Calculated properties

* perovskite SrZrO₃ supercell of 8 formula units with 2 Zr replaced by Y and 1 O removed, most stable configuration found, stress-free, Pm symmetry, pseudocubic setting (a ≤ b ≤ c): PBEsol on r²SCAN+rVV10 geometries (remark: not checked against measurements) average Born effective charge of Sr along the a axis 2.50 e, avg. Sr Born effective charge (BEC, bb component) 2.44 e, average c-axis Born charge of strontium 2.46 e, average Born effective charge of Zr along the a axis 5.89 e, avg. Zr Born effective charge (BEC, bb component) 5.70 e, average c-axis Born charge of zirconium 5.62 e
* gaseous Si(NMe2)(OMe)3, name: (dimethylamino)trimethoxysilane: binary-encounter-Bethe (BEB) theory on G0W0 levels//ωB97X-D3(BJ) (remark: not checked against measurements) total electron impact ionisation cross-section at 10 eV 0.181 Å², total electron impact ionisation cross-section at 12 eV 0.765 Å², total electron impact ionisation cross-section at 15 eV 2.76 Å², total electron impact ionisation cross-section at 20 eV 8.06 Å², total electron impact ionisation cross-section at 30 eV 16.3 Å², total electron impact ionisation cross-section at 50 eV 23.5 Å²